Simulation summary

We ran HSE06 on r²SCAN geometries on an O atom (bonded to 4 In; 3.30 Å from the defect) at an O vacancy (charge 0; the missing O was bonded to 3 In and 1 Ga; nearest metals In at 1.5 Å, In at 2.4 Å, Ga at 2.5 Å, In at 2.6 Å and In at 2.8 Å) in amorphous indium gallium oxide with an atomic In:Ga ratio of 3:1 (remark: such values missed their lab check; a learned potential made the glass; it may ionize in a larger cell; includes a lasting rearrangement of the glass) and found that its quadrupole coupling C_Q of ¹⁷O is -1.60 MHz.
When Rh substituting for one Mo atom at a depth of 5.2 Å in Mo(111) is calculated with RPBE on rescaled rev-vdW-DF2 geometries (remark: the same calculation in rev-vdW-DF2 missed its lab check on pure metals), the substitution energy (Rh taken from solid Rh, Mo returned to solid Mo) is 0.63 eV.
We ran PBEsol ΔSCF on r²SCAN+rVV10 geometries on a surface Co atom (bonded to 9 Co, and to Ti of the adsorbate; 0.1 Å below the adsorbate-free surface's top heavy atom; one of 2 alike) beside the adsorbed product of the step TiCl3* → TiCl2* + Cl* (earlier: TiCl4 dissociates at its bond to Cl) on bare Co(0001) (coverage 1.19 per nm²) (remark: its lab check passed, but had no case like this; its calibration, in a metal, may not carry over; the product may have lower forms; about the mean of a spin-split line) and found that its core-level Co 2p3/2 binding energy (from the Fermi level, calibrated to one measured line) is 778.41 eV.
We ran HSE06 on a substitutional Ga impurity at the Mg site in MgO (charge 0, spin 1/2, about Oh symmetry, nucleus: Mg with 6 O at 2.10 to 2.11 Å, 5.16 Å from the atom with the most spin, mean of 24 alike) (remark: this charge is never the stable one; the isotropic part lacks core polarization) and found that its principal ²⁵Mg hyperfine value (smallest in size) is -0.46 MHz, its principal ²⁵Mg hyperfine value (middle in size) is -0.47 MHz and its principal ²⁵Mg hyperfine value (largest in size) is -0.56 MHz.
We ran r2SCAN on a substitutional F impurity at the O site complexed with an Al vacancy in rhombohedral LaAlO₃ [#167] (charge -2) and found that its Bader charge of O (one atom 2.2 Å from the defect's centre) is -1.45 e, its Bader charge of O (mean over 3 atoms 2.3 Å from the defect's centre) is -1.45 e, its Bader charge of La (one atom 2.7 Å from the defect's centre) is 2.16 e, its Bader charge of La (mean over 3 atoms 2.8 Å from the defect's centre) is 2.15 e, its Bader charge of Al (one atom 2.9 Å from the defect's centre) is 2.51 e and its Bader charge of O (one atom 3.0 Å from the defect's centre) is -1.45 e.
We ran r²SCAN on HSE06 geometries on a substitutional Ti impurity at the Hf site complexed with Li at an interstitial site in monoclinic HfO₂ [#14] (charge -1, spin 1, about C1 symmetry) and found that its net spin on all the Hf atoms is 0.17 electrons, its net spin on all the Li atoms is 0.04 electrons, its net spin on all the O atoms is 0.29 electrons and its net spin on all the Ti atoms is 1.50 electrons.
When the band of the C-O stretch of CO bonded to W (mixed with the C-O stretch of CO bonded to Ru; the lower in wavenumber of 2 such; one mode per cell) at the reacting site after the step W(CO)5* → W(CO)4* + CO* (earlier: W(CO)6 dissociates at its bond to CO) on pristine Ru(0001) slab (1.0 nm² cell) is calculated with PBEsol (remark: the product may have lower forms), the mean length of the stretching bonds is 1.154 Å.
When an ordered monolayer of the alcohol C8H18O (R-OH → RO* + ½ H2, R = octyl) on pristine (111) facet of Rh (5.36 molecules per nm², 1 per cell) is calculated with rev-vdW-DF2, the number of gauche bonds in the tails is 0 per cell, the mean number of bonds to the surface is 2 per molecule and the mean bond length from the molecule's O to the surface's Rh is 2.12 Å.
When the reaction NiCp(NO)* → Ni(cyclo[CCHCHCHCH])(NO)* + H* on Si-terminated NiSi2(111) precovered with 5.2 I per nm² (1.15 nm² cell) is calculated with optB88-vdW//rev-vdW-DF2 (remark: the same calculation in rev-vdW-DF2 missed its lab check on clean surfaces' barriers; an adsorbed state may be short-lived), the activation barrier from the adsorbed reactant is 1.33 eV.
We ran TASK on r²SCAN geometries on AlP (F-43m) at 6.25% Sn occupancy of the Al site (1.5×10²¹ Sn atoms per cm³) (periodic array of neutral dopants, at the undoped r2SCAN lattice, no spin-orbit coupling) (remark: the same calculation in HSE06 missed its lab check; the mass is rough, as the band is strongly mixed) and found that its optical effective mass of the electrons is 0.535 m_e and its unscreened plasma energy is 1.98 eV.
When the reaction Si-H + H2 → Si-H + H2 of one molecule with one Si-H bond in amorphous hydrogenated silicon carbonitride (a-SiCN:H) containing 21 at.% hydrogen (Si₄₆N₃₂C₂₆H₂₈ model) (at one 1.47 Å bond picked for a low transition state, with the attacked Si bonded to 1 H, 2 N and 1 C, and the leaving H to 1 Si) is calculated with rev-vdW-DF2 on r²SCAN+rVV10 geometries (remark: the same calculation in r2SCAN+rVV10 missed its lab check on reaction energies; the glass is a bond-switching model; this glass's gap and easiest reactions may be those of defects; an exchange, so it measures only a rearrangement of the glass), the reaction energy (from the free gas and the empty glass, with the by-product removed to the gas, negative if favourable) is 0.00 eV.
We ran HSE06 (partly with r²SCAN force constants) + T-matrix and Boltzmann transport on a substitutional Bi impurity at the Ga site in GaN (charge +2, no free-carrier scattering, 1e20 defects/cm³) (remark: the same calculation in r2SCAN missed its lab check on dopants that give free carriers; the defect's scattering is probably a little low; from a small supercell, whose images affect the defect strongly) and found that its mean phonon-defect scattering rate (1 THz) is 0.24 ns⁻¹, its mean phonon-defect scattering rate (1.5 THz) is 1.7 ns⁻¹, its mean phonon-defect scattering rate (2 THz) is 8.8 ns⁻¹, its mean phonon-defect scattering rate (3 THz) is 210 ns⁻¹, its mean phonon-defect scattering rate (4 THz) is 69 ns⁻¹ and its mean phonon-defect scattering rate (6 THz) is 54 ns⁻¹.
When the band of the N-C stretch of CH2 bonded to C and N (mixed with the C-C stretch of CH3 bonded to C; rock of CH3 bonded to C; 2 modes per cell) at the reacting site after the step O-H* + Hf(NEtMe)4 → O-Hf(NEtMe)3* + HNEtMe on Ge(100)-(2×1), with one OH and one H on each dimer, and every OH on the same side of the row (1.3 nm² cell) is calculated with PBEsol (remark: the product may have lower forms), the mean length of the stretching bonds is 1.454 Å.
When Al(CH₃)₂F* dissociation into Al(CH₃)F* and CH₃* on the Al/Ru-terminated RuAl(110) surface is calculated with rev-vdW-DF2 (remark: this method missed its lab check), the activation barrier from the adsorbed reactant is 0.01 eV and the energy of the transition state relative to the gas-phase reactant is -1.80 eV.
When a substitutional Zr impurity at the La site complexed with H at an interstitial site in hexagonal La₂O₃ (charge +1, spin 1/2, about C1 symmetry, nucleus: La with 7 O at 2.34 to 2.84 Å, 4.78 Å from the atom with the most spin) is calculated with DD-PBE0 on HSE06 geometries (remark: this charge is never the stable one), the net spin on the atom (in its Voronoi cell) is 0.005 electrons.
We ran rev-vdW-DF2 on CHC adsorbed on the Ir(100) surface and found that its net Bader charge on the adsorbate is -0.43 e, its work function change on adsorption (one adsorbate per 1.19 nm²) is -0.25 eV and its highest harmonic wavenumber of the adsorbate is 3080 cm-1.